Calculated properties

With r2SCAN+rVV10, we obtain for Ir<sub>4</sub>CoPtNi<sub>2</sub> (space group P-4m2) (superlattice with a 1 + 1 repeat) an electronic DOS in a window of about ±0.4 eV centered on the Fermi energy of 1.154 states/eV per atom.
Calculations on BaPtGaSn<sub>2</sub> (space group I4mm) with LDA yield an electronic DOS in a window of about ±0.4 eV centered on the Fermi energy of 0.382 states/eV per atom.
With PBEsol, we obtain for Ba4Cu3Ag3 (space group P21/m) (2 + 2 superlattice) an electronic DOS in a window of about ±0.4 eV centered on the Fermi energy of 0.518 states/eV per atom.
With HSE06, we obtain for La<sub>2</sub>Ir<sub>2</sub>AlGa<sub>2</sub> (space group Cm) an electronic DOS in a window of about ±0.4 eV centered on the Fermi energy of 0.474 states/eV per atom.
Calculations on Pt2Mg3Ag3 (space group R-3m) (1 + 1 superlattice) with HSE06 yield an electronic DOS in a window of about ±0.4 eV centered on the Fermi energy of 0.305 states/eV per atom.
Calculations on Ba<sub>2</sub>ZrNbO<sub>6</sub> (space group P4/mmm) (superlattice with a 1 + 1 repeat) with optB88-vdW yield an electronic DOS in a window of about ±0.4 eV centered on the Fermi energy of 0.249 states/eV per atom.
Calculations on MnCu2Ag2ZnAl2 (space group P4/mmm) (2 + 2 superlattice) with r²SCAN yield an electronic DOS in a window of about ±0.4 eV centered on the Fermi energy of 0.309 states/eV per atom, a DOS spin polarization near E<sub>F</sub> of -20.17 % and a largest single-site spin moment (m<sub>max</sub>) of 3.775 Bohr magnetons.
Calculations on orthorhombic RhGe with AM05 yield an electronic DOS in a window of about ±0.4 eV centered on the Fermi energy of 0.475 states/eV per atom.
Calculations on ReWTe<sub>4</sub> (space group P-6m2) (superlattice with a 1 + 1 repeat) with rev-vdW-DF2 yield an electronic DOS in a window of about ±0.4 eV centered on the Fermi energy of 0.559 states/eV per atom, a DOS spin polarization near E<sub>F</sub> of 6.91 % and a largest single-site spin moment (m<sub>max</sub>) of 0.384 Bohr magnetons.
With r2SCAN+D4, we obtain for InAu2Bi (space group Amm2) an electronic DOS in a window of about ±0.4 eV centered on the Fermi energy of 0.373 states/eV per atom.
Calculations on Mn<sub>2</sub>CoIrPt<sub>4</sub> (space group P4/mmm) (superlattice with a 2 + 2 repeat) with HSE06 (remark: not the ground state) yield an electronic DOS in a window of about ±0.4 eV centered on the Fermi energy of 0.421 states/eV per atom, a DOS spin polarization near E<sub>F</sub> of -4.88 % and a largest single-site spin moment (m<sub>max</sub>) of 4.219 Bohr magnetons.
With PBEsol, we obtain for LaNiGe<sub>2</sub> (space group Cmcm) an electronic DOS in a window of about ±0.4 eV centered on the Fermi energy of 0.441 states/eV per atom.
With r²SCAN, we obtain for YLu (space group P-6m2) (superlattice with a 3 + 3 repeat) an electronic DOS in a window of about ±0.4 eV centered on the Fermi energy of 1.552 states/eV per atom.
Calculations on Sc<sub>3</sub>TiNiPt (space group Pmma) (superlattice with a 2 + 2 repeat) with PBEsol yield an electronic DOS in a window of about ±0.4 eV centered on the Fermi energy of 0.963 states/eV per atom.
Calculations on Ca2MgGa7 (space group P-4m2) with mBEEF yield an electronic DOS in a window of about ±0.4 eV centered on the Fermi energy of 0.244 states/eV per atom.
Calculations on δ1-MoN with r²SCAN yield an electronic DOS in a window of about ±0.4 eV centered on the Fermi energy of 0.548 states/eV per atom.
Calculations on CrB-type VB with PBEsol yield an electronic DOS in a window of about ±0.4 eV centered on the Fermi energy of 0.326 states/eV per atom.
With PBEsol, we obtain for HfScRu (space group Pmmm) (1 + 1 superlattice) an electronic DOS in a window of about ±0.4 eV centered on the Fermi energy of 0.799 states/eV per atom.
Calculations on Ag<sub>4</sub>SbBi (space group F-43m) with r²SCAN yield an electronic DOS in a window of about ±0.4 eV centered on the Fermi energy of 0.358 states/eV per atom.
Calculations on Nb<sub>2</sub>PN (space group P6<sub>3</sub>/mmc) with rSCAN yield an electronic DOS in a window of about ±0.4 eV centered on the Fermi energy of 0.527 states/eV per atom.
Calculations on PuSn<sub>2</sub> (space group P6/mmm) with r2SCAN-L yield an electronic DOS in a window of about ±0.4 eV centered on the Fermi energy of 1.573 states/eV per atom, a DOS spin polarization near E<sub>F</sub> of 59.48 % and a largest single-site spin moment (m<sub>max</sub>) of 5.524 Bohr magnetons.
Calculations on Y<sub>2</sub>Cr<sub>2</sub>In (space group Cmmm) with HSE06 yield an electronic DOS in a window of about ±0.4 eV centered on the Fermi energy of 0.596 states/eV per atom.
Calculations on BaPtGaGe<sub>2</sub> (space group I4mm) with r²SCAN yield an electronic DOS in a window of about ±0.4 eV centered on the Fermi energy of 0.324 states/eV per atom.
Calculations on Ba<sub>2</sub>CoGe (space group R3m) with r²SCAN yield an electronic DOS in a window of about ±0.4 eV centered on the Fermi energy of 1.113 states/eV per atom.
With WC, we obtain for D03-ordered Fe<sub>3</sub>Al an electronic DOS in a window of about ±0.4 eV centered on the Fermi energy of 1.067 states/eV per atom, a DOS spin polarization near E<sub>F</sub> of -17.77 % and a largest single-site spin moment (m<sub>max</sub>) of 2.302 Bohr magnetons. Experimentally, it has an ordered moment of 2.2 μB (for Fe, Fe_I site with eight Fe neighbours, ordered compound).
With HSE06, we obtain for TiPt<sub>4</sub> (space group R-3m) an electronic DOS in a window of about ±0.4 eV centered on the Fermi energy of 0.719 states/eV per atom.
With MS0, we obtain for RhNi<sub>3</sub> (space group I4/mmm) an electronic DOS in a window of about ±0.4 eV centered on the Fermi energy of 0.892 states/eV per atom, a DOS spin polarization near E<sub>F</sub> of -48.14 % and a largest single-site spin moment (m<sub>max</sub>) of 0.940 Bohr magnetons.
With r²SCAN, we obtain for ordered IrSn<sub>0.5</sub>Ge<sub>0.5</sub> (space group Pmma) (superlattice with a 1 + 1 repeat) an electronic DOS in a window of about ±0.4 eV centered on the Fermi energy of 0.366 states/eV per atom.
Calculations on Zn<sub>2</sub>VSe<sub>2</sub>S<sub>2</sub> (space group P-4) (superlattice with a 2 + 2 repeat) with optPBE-vdW yield an electronic DOS in a window of about ±0.4 eV centered on the Fermi energy of 0.313 states/eV per atom, a DOS spin polarization near E<sub>F</sub> of 94.07 % and a largest single-site spin moment (m<sub>max</sub>) of 1.047 Bohr magnetons.
With BEEF-vdW, we obtain for Sc<sub>2</sub>SiSe (space group Cmcm) an electronic DOS in a window of about ±0.4 eV centered on the Fermi energy of 0.511 states/eV per atom.
Calculations on TaNbB<sub>3</sub> (space group C2/m) (superlattice with a 2 + 2 repeat) with r²SCAN yield an electronic DOS in a window of about ±0.4 eV centered on the Fermi energy of 0.261 states/eV per atom.
With PBEsol, we obtain for Hf<sub>2</sub>CrZn (space group P4/mmm) an electronic DOS in a window of about ±0.4 eV centered on the Fermi energy of 1.054 states/eV per atom.